r2SCAN ΔSCF predicts that the nearest metal to an H on metal at an O vacancy holding two H (charge +2) in amorphous In-Zn oxide (In:Zn = 1:3) (remark: not checked against measurements; a learned potential made the glass) has a scatter (1σ) of the core-level Zn 2p binding-energy shift (over 5 sites where that is Zn) of 0.27 eV.
r2SCAN+rVV10 gives a freestanding Hf$_{0.5}$Zr$_{0.5}$O$_{2}$ membrane with (100) faces and 6 cation layers, derived from the antipolar orthorhombic Pbca polymorph (alternating Hf/Zr planes, 2 Cl substituting for each of 1 O per 27 Å² per side, indexed to a 10.0 × 5.2 × 5.1 Å cell) (remark: not checked against measurements) a mean bond length in cation layer 1 (counted from the surface, mean of both faces) of 2.210 Å, a mean bond length in cation layer 2 (counted from the surface, mean of both faces) of 2.142 Å and a mean bond length in cation layer 3 (counted from the surface, mean of both faces) of 2.141 Å.
HSE06 (relaxed in HSE06) gives O interstitial in amorphous In-Ga-Zn-O (In:Ga:Zn = 2:1:2) (at a site where it rests at charge 0 as a peroxide ion, with O bonded to Ga at 1.93 Å, In at 2.32 Å, In at 2.50 Å, and O bonded to Ga at 1.99 Å, Zn at 2.05 Å) (remark: a learned potential made the glass; not checked against measurements, and a related check on crystals missed; the RPA puts such levels lower in energy; one site in one model; includes a lasting rearrangement of the glass) a transition level below conduction band (0/-2) of 0.81 eV.
ωB97M-V with measured sublimation enthalpies gives the reaction MoO2(acac)2(g) + 3 HCOOH(g) → Mo(s) + 2 CH2CCHC(CH2)OH(g) + 3 CO2(g) + 4 H2O(g) (acac: acetylacetonate) (remark: this method missed its lab check) a reaction enthalpy at 298 K of 3.32 eV.
HSE06 on r2SCAN geometries gives an O atom (neighbours Ga at 1.94 Å (which has 4 O), Ga at 2.00 Å (4 O), In at 2.16 Å (6 O), In at 2.52 Å (6 O); 1.98 Å from the defect) at an O vacancy (charge 0; the missing O was bonded to 1 In and 2 Ga; nearest metals In at 1.6 Å, Ga at 1.8 Å, Ga at 2.1 Å, In at 2.9 Å and In at 3.6 Å) in amorphous In-Ga-Zn oxide (In:Ga:Zn = 2:3:1) (remark: such values missed their lab check; a learned potential made the glass) a quadrupole coupling C_Q of ¹⁷O of -3.48 MHz and a field-gradient asymmetry η of 0.81.
harmonic transition-state theory on RPBE//rev-vdW-DF2 gives the reaction AlH(CH$_{3}$)$_{2}$Cl(a) + Cu(a) → Al(CH$_{3}$)$_{2}$Cl(a) + CuH(a) on Al/Cu-terminated (101) θ-CuAl$_{2}$ (remark: the saddle has no imaginary mode on a rigid slab) a log10 of the backward rate constant in s⁻¹ (300 °C, per site at unit coverages) of 9.1.
r2SCAN predicts that an O atom (bonded to 3 Ga; 1.85 Å from the defect) at an O vacancy (charge +2; the missing O was bonded to 3 Ga; nearest metals Ga at 1.8 Å, Ga at 1.9 Å, Ga at 2.6 Å, Ga at 3.2 Å and Ga at 3.3 Å) in amorphous Ga-Zn oxide (Ga:Zn = 5:1) (remark: not checked against measurements; a learned potential made the glass; includes a lasting rearrangement of the glass; without the cell's charged background, about 0.2 eV higher per unit of positive charge; with the core hole its sign may differ) has an initial-state O 1s binding-energy shift (relative to its element's mean in the defect-free film) of 0.02 eV and an initial-state O 1s binding-energy shift (relative to the same atom without the defect) of -0.10 eV.
LAK on r2SCAN geometries predicts that an In atom (bonded to 5 O; 2.91 Å from the defect) at an O vacancy holding one H (charge -1; as H on metal; the missing O was bonded to 3 In; nearest metals In at 1.7 Å, In at 1.8 Å, In at 2.2 Å, Zn at 3.1 Å and In at 3.2 Å) in amorphous form of InGaZnO$_{4}$ (remark: such values missed their lab check, which had only other elements; a learned potential made the glass; it may ionize in a larger cell; metals trap two of the electrons, and in HSE06 such forms are almost never as stable as charge +1) has a quadrupole coupling C_Q of ¹¹⁵In of -225 MHz.
r2SCAN predicts that substitutional Ti on the Sc site at the Al$_{3}$Sc(111)/Ru(0001) coincidence interface (areal solute density 1/0.87 nm⁻², commensurate 3:13 surface cells, θ = 16.1°, ε(Ru) = 2.7%, 2.7%) (remark: this method missed its lab check; an idealized interface, with no sites tried inside the Ru; the conductor would break within itself first) has a Rice-Wang change in the work of separation per solute atom (negative if embrittling) (solute on the Al3Sc fracture surface) of 0.09 eV and a change in the work of separation per area (solute on the Al3Sc fracture surface) of 0.02 J/m².
ωB97M-V//ωB97X-D3(BJ) gives gaseous Ti(NMe2)3(O2CH) (name: tris(dimethylamido)(formato)titanium) a Ti 3d share of the extra electron's orbital in the relaxed anion of 91 % and a root-mean-square radius of the extra electron's orbital in the relaxed anion of 1.1 Å.
HSE06 gives substitutional Tc on the Zn site in wurtzite ZnO in P6$_{3}$mc (charge +2, spin 1/2, about Cs symmetry, nucleus: Zn with 4 O at 1.92 to 2.10 Å, 3.04 Å from the atom with the most spin, mean of 2 alike) (remark: the ground state is unsure; the isotropic part lacks core polarization) an isotropic ⁶⁷Zn hyperfine coupling a of 3.79 MHz and an axial ⁶⁷Zn hyperfine coupling b (A∥ = a + 2b) of 0.25 MHz.
r2SCAN+rVV10 predicts that interstitial O near the interface of amorphous HfO2 on monolayer WS2 (0.3 Å into the monolayer WS2 from interface 1, bonded to 3 Hf at charge +1, bonded to 3 Hf at charge -2, Fermi level at the VBM of monolayer WS2, against O2 molecules) (remark: one site in one model; includes a wider rearrangement of the stack; the defect moves or rebonds away from this site; not converged with the cell's size; not checked against measurements) has a formation energy (charge 0) of -0.73 eV.
r2SCAN gives substitutional Rh on the Zr site in zirconium carbide (ZrC) in Fm$\bar{3}$m a Bader charge of Rh of 0.47 e, a magnetic moment of Rh of 0 μB, a relaxation volume of -5.7 Å³ and a shortest Rh-C distance of 2.35 Å.
RPBE ΔSCF on r2SCAN+rVV10 geometries predicts that a surface Ti atom (bonded to 8 Si, and to N of the adsorbate; 0.1 Å above the adsorbate-free surface's top heavy atom) beside intact adsorbed W(NtBu)2(NMe2)2 on clean C54-TiSi$_{2}$(001) (coverage 0.64 × 10¹⁴ cm⁻²) (remark: its lab check passed, but had no case like this; the thin slab distorts; the surface is metastable, as it has a lower form; partly dissociated, with a bond stretched by over 18%; a bond of the surface opens) has a core-level Ti 2p3/2 binding-energy shift (relative to the substrate's own line) of 0.66 eV.
B2GP-PLYP-D3(BJ)//ωB97X-D3(BJ) predicts that the gas-phase dissociative electron attachment e⁻ + V(O)Et3 → V(O)Et2 + C2H5⁻ (remark: not checked against measurements) has a thermochemical threshold energy at 0 K of 2.72 eV.
r2SCAN+rVV10 predicts that one Kr atom in amorphous GeS$_{2}$ network (at one cell's bottleneck, in a ring of 12 Ge and 12 S atoms, centred 2.74 Å from the nearest atom of the undisturbed glass, closest contact Kr to S 3.21 Å, at the transition state) (remark: a learned potential made the glass) has a harmonic wavenumber of the guest with the glass held still (highest mode) of 100 cm-1 and a harmonic wavenumber of the guest with the glass held still (2nd highest mode) of 70 cm-1.
BEEF-vdW + harmonic transition-state theory on rescaled rev-vdW-DF2 geometries and vibrations gives inward hopping of F at the Pd (111) facet (1.7 F·nm⁻², most stable surface site → most stable 2.15–4.3 Å subsurface site) (remark: not checked against measurements; the saddle leads to a state with a displaced host atom) a log10 of the rate constant in s⁻¹ (200 °C) of -21.6, a log10 of the rate constant in s⁻¹ (300 °C) of -15.7 and a log10 of the rate constant in s⁻¹ (400 °C) of -11.6.
LAK on r2SCAN geometries gives an O atom (bonded to 4 In at 2.02 to 2.23 Å) in amorphous mixed oxide of indium, gallium and zinc in the atomic proportions 5:1:3 (sample 5, generated by quenching, no defect introduced) (remark: such values missed their lab check; a learned potential made the glass) a quadrupole coupling C_Q of ¹⁷O of -2.12 MHz.
PBEsol predicts that randomly placed W atoms on Ni sites in NiSi2 in Fm-3m (12.1 per 100 lattice sites, or 36% of the Ni sites) (remark: many defects may have changed form on relaxing; a cell changed shape, which a film might not allow; not fully relaxed) has a shortest distance from W to the nearest W of 2.94 Å, a shortest distance from W to the nearest Ni of 2.88 Å, a shortest distance from W to the nearest Si of 2.35 Å, a shortest distance from Ni to the nearest Ni of 2.82 Å, a shortest distance from Ni to the nearest Si of 2.14 Å and a shortest distance from Si to the nearest Si of 2.27 Å.
PBEsol on HSE06 geometries predicts that a complex of substitutional F on the O site and substitutional Ti on the Hf site in HfSiO$_{4}$ in I4$_{1}$/amd (charge 0, spin 1/2, about Cs symmetry, nucleus: Ti with 7 O at 2.01 to 2.33 Å, part of the defect and with the most spin) (remark: transition-metal guests' couplings missed their lab check; the orbital term is left out, and may be large) has an axial ⁴⁷Ti hyperfine coupling b (A∥ = a + 2b) of 15.5 MHz.
RPBE//r2SCAN+rVV10 predicts that the reaction H2(g) + CH3* → H* + CH4(g) (exchange with a surface group; the molecule's H atom bonds to the surface group's C atom, and the rest of the molecule stays on the surface) at a surface In atom at the trench's edge on otherwise bare β2(2×4)-reconstructed InAs(001) surface (adjacent As-H group, surface supercell of 2.96 nm²) (remark: not checked against measurements) has an adsorption energy before reaction (negative if bound) of 0.06 eV, a reaction energy (from the separated reactants to the separated products) of -0.07 eV, a reaction energy (from the separated reactants to the separated products, at the best site found) of -0.48 eV, a reaction energy (from the separated reactants to the adsorbed products, before desorption) of 0.05 eV and a desorption energy of the gaseous product of -0.12 eV.
HSE06 gives As on N's site next to B on Ga's site in wurtzite GaN in P63mc (charge +1, spin 1/2, about Cs symmetry, nucleus: N with 1 B at 1.57 Å and 3 Ga at 2.01 to 2.06 Å, 2.87 Å from the atom with the most spin, mean of 3 alike) an isotropic ¹⁴N hyperfine coupling a of 11.7 MHz, an axial ¹⁴N hyperfine coupling b (A∥ = a + 2b) of 4.63 MHz, a quadrupole coupling eQVzz/h of ¹⁴N of -0.95 MHz, a field-gradient asymmetry η of 0.45, a net spin on the atom (in its Voronoi cell) of 0.089 electrons and a net s spin on the atom (in its PAW sphere) of 0.005 electrons.
rev-vdW-DF2 predicts that AlI$_{3}$ adsorbed on Cl-precovered (10.0 nm⁻²) Al-terminated Al$_{3}$Ti(110) (slab area 1.4 × 10⁻¹⁴ cm² per cell) (remark: the surface itself rearranges; the layer has a lower arrangement that the search missed; may include a further rebuilding of the surface) has a net Bader charge on the adsorbate of 0.08 e, a work function change on adsorption of 0.73 eV and a highest harmonic wavenumber of the adsorbate of 371 cm-1.
r2SCAN molecular dynamics predicts that the recoil ejection of GaCl from the surface of (110)-oriented GaAs with 1.5 × 10¹⁴ chlorine atoms/cm² added to its bare surface (5.022 eV center-of-mass recoil of GaCl along the outward normal, with its Ga atom 1.79 Å below the highest atom and 3 Ga-As bonds to the substrate, cell area 1.35 nm², T = 0 K, one trajectory) has a rise of the GaCl (at 17.08 fs) of 0.510 Å, a rise of the GaCl (at 36.2 fs) of 1.02 Å, a rise of the GaCl (at 57.67 fs) of 1.51 Å, a rise of the GaCl (at 87.1 fs) of 2.04 Å, a rise of the GaCl (at 122.82 fs) of 2.51 Å and a rise of the GaCl (at 185.34 fs) of 3.00 Å.
r2SCAN+rVV10 + transition-state theory with a kT/h prefactor gives a regular Al-O bond in the near-interface region of Al$_{2}$O$_{3}$ on the In-terminated (001) surface of InAs (2.4 Å into the amorphous Al2O3 from interface 1, the upper cation-terminated (001) face of InAs against Al2O3, total charge 0, reaction: among the atoms of Al-O + H2, a step that breaks O-Al, O-Al, Al-O, Al-O, Al-O, Al-O and H-H and forms In-H, Al-O, Al-O, O-Al and O-H) (remark: one path at one site in one model; a more direct path may be much lower; HSE06 and r2SCAN have different tops; not checked against measurements) a log10 of the zero-point-corrected forward rate per second (at 125 °C) of -0.3, a log10 of the zero-point-corrected forward rate per second (at 400 °C) of 5.3, a log10 of the zero-point-corrected reverse rate per second (at 125 °C) of 2.7 and a log10 of the zero-point-corrected reverse rate per second (at 400 °C) of 7.1.
PBEsol predicts that the band of the bend of SiH bonded to three Si (4 modes per cell) beside the reacting site before the step Ga(CH3)3(g) → Ga(CH3)2* + CH3* (at two bonded surface atoms (bare Si and bare Si)) on H-terminated Si(110) (apart from the reaction site) (computational cell 1.3 nm² in area) (remark: not checked against measurements; rough, from few k-points) has an infrared intensity (per cell, summed over both in-plane directions) of 1100 km/mol.
r2SCAN with a full core hole predicts that an O atom (neighbours Zn at 1.91 Å (which has 4 O), Zn at 1.94 Å (4 O), In at 2.13 Å (6 O)) in amorphous In-Zn-O with In:Zn = 2:1 (defect-free melt-quenched model 3, after rearrangement to a lower-energy configuration, 1 eV broadening, energies calibrated against the measured peak of ZnO) (remark: such values missed their lab check; a learned potential made the glass) has an onset of the O K-edge absorption (where the cross-section reaches 0.25 Mb) of 531.82 eV, a centroid of the O K-edge absorption (over 528 to 548 eV) of 538.29 eV, a peak energy of the O K-edge absorption (1st of 2 peaks) of 536.6 eV and a peak energy of the O K-edge absorption (2nd of 2 peaks) of 539.2 eV.
HSE06 gives V_O with 2 N substituting for 2 adjacent O, near the amorphous Al$_{2}$O$_{3}$/amorphous SiO$_{2}$ interface (within non-crystalline Al$_{2}$O$_{3}$, 0.6 Å from interface no. 1) (remark: one site in one model) a net spin moment (charge state +2) of 0.00 μB.
r2SCAN-D4//ωB97X-D3(BJ) predicts that the gas-phase dissociative electron attachment e⁻ + HfCl3(hmds) → HfCl2(hmds)⁻ + Cl (hmds: bis(trimethylsilyl)amido) (remark: not checked against measurements) has a thermochemical threshold energy at 0 K of 4.37 eV.
harmonic transition-state theory on RPBE//rev-vdW-DF2 predicts that *H$_{2}$O + *Cl → *HCl + *OH on NiSi(010) (Ni/Si-terminated, cell axes b < a < c) has a log10 of the forward rate constant in s⁻¹ (200 °C, per site at unit coverages) of 9.5, a log10 of the forward rate constant in s⁻¹ (300 °C, per site at unit coverages) of 10.1, a log10 of the forward rate constant in s⁻¹ (400 °C, per site at unit coverages) of 10.5 and a log10 of the backward rate constant in s⁻¹ (300 °C, per site at unit coverages) of 11.5.
transition-state theory with Eckart tunneling on PW6B95-D3(BJ)//ωB97X-D3(BJ) gives the insertion reaction YCl$_{3}$ + SiF$_{2}$ → Y(SiClF$_{2}$)Cl$_{2}$ in the gas phase (remark: the same calculation in ωB97M-V missed its lab check on rates; overstated, as the saddle lies below the reactants; may be far slower at low pressure) a log10 of the rate constant in cm³ molecule⁻¹ s⁻¹ (100 °C, high-pressure limit) of -11.2, a log10 of the rate constant in cm³ molecule⁻¹ s⁻¹ (200 °C, high-pressure limit) of -11.9, a log10 of the rate constant in cm³ molecule⁻¹ s⁻¹ (300 °C, high-pressure limit) of -12.3 and a log10 of the rate constant in cm³ molecule⁻¹ s⁻¹ (400 °C, high-pressure limit) of -12.5.
r2SCAN on r2SCAN+rVV10 geometries gives Lu in place of Al at the 180° domain wall on (10-10) in wurtzite AlN (the zigzag inversion boundary IDB*, charge 0, one defect per 185 Å² of wall) (remark: not checked against measurements) a binding energy to the wall (positive if they attract) of 0.039 eV and a size of its energy difference between the two domains of 0.000 eV.